We ran WC on Na$_{6}$PBi [P-6m2] and found that its lowest Γ-point phonon frequency excluding acoustic modes (imaginary reported as negative) is 58.87 cm-1. We ran DFT-r2SCAN on In3GaBi4 [P-43m] and found that its D(E) averaged from about 0.2 eV below to about 0.2 eV above E$_{F}$ is 0.067 states/eV per atom. When CdSbSnBr [Pmmn] (+1.5% uniaxial strain along [010], other dimensions held) is calculated with SevenNet-l3i5 (machine-learned potential), the strain energy per atom is 1.013 meV atom⁻¹ and the axial stress under uniaxial loading (tensile positive) is 0.710 GPa. We ran Stillinger-Weber (force field) on Zn$_{5}$SSe$_{3}$Te [Imm2] ((001)-plane biaxial strain: +3%, cell clamped out of plane) and found that its strain energy per atom is 22.78 meV atom⁻¹ and its ⟨σ$_{∥}$⟩ (tension positive) is 4.884 GPa. When In$_{2}$GeSiO$_{7}$ [Cm] is calculated with DFT-PBE, the E$_{f}$ is -1.9 eV per atom. When a two-dimensional structure of SnSSe (ε$_{biax}$ = +1.6% in plane) is calculated with DFT-HSE06, the calculated band gap is 1.8 eV. When WMo3N2 [Imm2] (+1.6% biaxial strain in the (100) plane) is calculated with DFT (LDA), the calculated band gap is 0.0 eV. We ran MACE-MPA-0 (machine-learned potential) on Pt3Ni4Ge3Si [P3m1] and found that its E$_{f}$ is -0.3 eV per atom.